r2SCAN meta-GGA run on Fe₃Ni (Cmmm) finished: ρ = 8.199 g/cm³, average nearest-neighbor distance = 2.436 Å, unit cell dimension a = 2.982 Å, b-axis lattice constant = 3.928 Å, unit-cell parameter c = 7.823 Å, shortest Ni nearest-neighbor distance = 2.427 Å
HSEsol run on Ba₂CdSeO₆ (Fm3̄m) (remark: doubtful) finished: harmonic average of the effective mass of holes over crystal directions = 1.480 m_0
DFT (PBEsol) run on Li₇Al (P1̄) finished: bulk modulus K = 20 GPa
HSE06 hybrid DFT run on Cs₃KPd₂H₄ (Amm2), in the Cs₃RbPd₂H₄ lattice finished: computed minimum direct band gap = 1.805 eV
DFT-LDA run on ordered Sn₀.₃Ge₀.₇ (I4̄m2) (remark: doubtful: it includes the strain energy of another functional's geometry) finished: ΔE_f = 0.06 eV per atom
HSE06 hybrid DFT run on ZrTaAl (P6₃/mmc) (remark: doubtful: it includes the strain energy of another functional's geometry) finished: ΔE_f = -0.34 eV per atom
DFT-LDA run on Co₄PtAl₅ (P4/mmm) finished: N(E) within ~0.2 eV of E_F = 0.360 states/eV per atom
DFT (PBEsol) run on Pt₂Ni (Immm), magnetic ordering: ferromagnetic finished: cell volume per atom = 13.7 Å³/atom